First-principles data

We ran transition-state theory on HSE06-D3(BJ)//r2SCAN+rVV10 on the reaction [C8H11O2Si]* + Ru(tmm)(CO)3 → [C8H11O2Si]Ru(tmm)(CO)2* + CO (Ru(tmm)(CO)3 = tricarbonyl(trimethylenemethane)ruthenium) at a full inhibitor layer of trimethoxy(phenyl)silane (bound by SiPh(OMe)3 + H* → SiC8H11O2* + CH4O; 2.1 per nm²) on amorphous SiO₂ with 4.1 OH per 100 Å² of surface (1.45 nm² slab cell, gas phase at 10 Pa) (remark: not checked against measurements; an unconfirmed saddle; one patch of a glass that a learned potential made; the slab has a lower form; with estimated vibrations) and found that its log10(net TOF / s⁻¹) at 150 °C, without competing reactions is -16.3, its log10(net TOF / s⁻¹) at 250 °C, without competing reactions is -13.5 and its log10(net TOF / s⁻¹) at 350 °C, without competing reactions is -11.6.
When InGaZnO4 (R3m) with Lu on 25% of the Ga sites (3.1×10²¹ cm⁻³) (crystal with Ga and Zn in separate layers, periodic array of neutral dopants, at the undoped r2SCAN lattice, no spin-orbit coupling) is calculated with TASK on r2SCAN geometries (remark: not checked against measurements), the no. of free carriers per dopant (host conduction or valence band) is 0.00.
We ran scalar-relativistic Hartree-Fock on an isolated pair of neutral Ar and Cr atoms (lowest electronic state found, relative to the separate atoms) (remark: not checked against measurements) and found that its interaction energy at a separation of 3 Å is 0.228 eV.
We ran r2SCAN+rVV10 on polar orthorhombic ZrO₂ (space group 29) with cation-site Sr at 3.12% and compensating O vacancies on 1.56% of the O sublattice ((111) film, -3% biaxial strain, Zr₃₁SrO₆₃ SQS cell, single domain, axis 1 = long axis, axis 3 ∥ P (fluorite reference)) (remark: not checked against measurements) and found that its d33,eff of a clamped film along the film normal is -6.22 pm/V.
We ran HSE on a P substitutional on Si (P_Si) in beta-Si₃N₄ (space group P6₃/m, #176) (q = -1, off-site relaxation to a geometry resembling P_i + neighboring vacancy) (remark: its small supercell probably lowers the symmetry) and found that its P self-force constant along the softest principal axis is 20.3 eV/Å², its P self-force constant in the principal direction of intermediate stiffness is 23.9 eV/Å² and its on-site spring constant k_max of phosphorus in the direction of greatest stiffness is 33.6 eV/Å².
We ran CCSD(T)//ωB97X-D3(BJ) on the gas-phase dissociative ionization e⁻ + WF3 → WF2 + F⁺ + 2 e⁻ (remark: not checked against measurements; a ground state's spin is unsure) and found that its thermodynamic threshold energy at 0 K is 22.53 eV.
When Si in place of Hf at the 180° domain wall on (010) in polar orthorhombic (Pca21) HfO2 (with the tetragonal pattern kept and the polar layers in register, charge 0, defect at (0, 0, 0) of the non-polar parent's cell, one defect per 53 Å² of wall, wall moving with oxygen staying in its cation tetrahedron) is calculated with LDA on r2SCAN+rVV10 geometries (remark: not checked against measurements), the domain-wall propagation barrier in the absence of the defect, at equal wall area is 0.191 eV.
When Pmmn Cu3Al(100) with one adsorbed Cl atom per cell (92 Å² surface cell, with the a axis shorter than b) is calculated with LAK + Boltzmann transport (remark: the same calculation in r2SCAN missed its lab check on pure metals), the diffusivity of surface scattering, 1 - p (0 if perfectly specular) is 0.316, the direction-averaged (ρ − ρ_bulk)·d per surface of a thick film is 5.57 μΩ cm nm, the resistivity increase due to surface scattering times film thickness, per surface, for thick films carrying current along [001] is 4.75 μΩ cm nm, the resistivity increase due to surface scattering times film thickness, per surface, for thick films carrying current along [010] is 6.40 μΩ cm nm, the defect cross-section for diffuse scattering is 19.5 Å² and the rise in ρd above the clean-surface value, normalised to one defect per nm² is 3.44 μΩ cm nm.
We ran r2SCAN + SOC + Boltzmann transport with a constant mean free path on Na₂Ca₂Ta₃O₁₀ (space group I4/mmm, #139) (geometry optimized at the r²SCAN level) (remark: the same calculation in r2SCAN missed its lab check; the mean Hall coefficient's sign depends on the scattering that is assumed; may not be converged; so anisotropic that a polycrystal's value can lie far from the mean; numerically unsure, as it hardly conducts in one direction) and found that its 1/(e·abs(mean R_H)) at 295 K is 0.173 ×10²² cm⁻³.
We ran PBEsol on rescaled r2SCAN geometries on a free-standing 1.81 nm thick (110) film of MoSi2 (space group I4/mmm) (8 atomic layers) (remark: this method missed its lab check on elements' work functions) and found that its work function Φ is 4.22 eV.
When the reaction HfCp(NMe2)3 → C11H22HfN3* + H* (by C-H scission; HfCp(NMe2)3 = (cyclopentadienyl)tris(dimethylamido)hafnium) at a full inhibitor layer of butylamine (bound by BuNH2 → C4H10N* + ½ H2; 6.1 per nm²), less one molecule per cell, on clean (110) surface of tungsten (1.48 nm² slab cell, gas phase at 10 Pa) is calculated with transition-state theory on r2SCAN+rVV10 (remark: not checked against measurements; from a constrained structure, not a true saddle; the inhibitors move aside, over an unknown barrier; with estimated vibrations), the Arrhenius E_a of the reaction from the adsorbed state at 250 °C is 5.32 eV, the log₁₀ of the Arrhenius prefactor for the surface reaction starting from the adsorbed state, in s⁻¹, at 250 °C is 8.2, the log10[k(250 °C)/s⁻¹] for the adsorbed precursor state reacting is -43.0 and the decadic logarithm of the reaction probability per incident molecule at 250 °C is -56.1.
When the reaction O-H* + HfCp(OMe)3 → O-Hf(C5H5)(OMe)2* + MeOH (HfCp(OMe)3 = (cyclopentadienyl)trimethoxohafnium) on hydroxylated m-ZrO₂(1̄11) slab carrying 4.5 bridging OH per nm² (slab cell with a surface area of 1.33 nm²) is calculated with r2SCAN+rVV10 (remark: this method missed its lab check on barriers; a lower path may exist), the ΔE_TS (vs. separated reactants) is -2.45 eV.
When rutile TiO2 with 1 Al for Ti and 1 P for Ti in 8 formula units (lowest arrangement found, stress-free, space group P1, the ideal rutile cell's axes a ≤ b) is calculated with DFT-LDA (remark: the same calculation in PBEsol on the r2SCAN+rVV10 structure missed its lab check), the ion-clamped dielectric constant in the a direction is 5.56, the ε_∞ (E ∥ b) is 5.79 and the high-frequency dielectric constant along c is 6.82.
We ran HSE06 ΔSCF on r2SCAN+rVV10 geometries on an F atom (bonded to Al of the surface; accepting an H bond from O) of reacted F2 (split into 2 × F (on Al)) on a-Al₂O₃ functionalized with OH at 7.2 groups/nm² (adsorbed at a surface density of 0.90 × 10¹⁴ per cm²) (remark: not checked against measurements; one small patch, and a learned potential made the glass; the surface is metastable, as it has a lower form; other products may be lower) and found that its F 1s BE shift (reference: F attached to F in F₂ vapor) is -5.57 eV.
When interstitial Cu in ZrB2 (space group P6/mmm) is calculated with r²SCAN (remark: not checked against measurements; may not be converged with the cell's size; it pushes an atom of B off its site), the impurity formation energy of Cu with μ_Cu = E_bulk(Cu) is 6.57 eV.
When rock-salt TiN (space group Fm-3m) ((111) top surface, current along [10-1], single crystal with fully diffuse surfaces) is calculated with r2SCAN + a Boltzmann size-effect model (remark: not checked against measurements; its bulk resistivity comes from a calculation that missed its lab check), the square-wire resistivity at 295 K and 5 nm linewidth is 28.7 micro-ohm cm, the square-wire resistivity at 295 K and 10 nm linewidth is 22.2 micro-ohm cm and the square-wire resistivity at 295 K and 20 nm linewidth is 19.1 micro-ohm cm.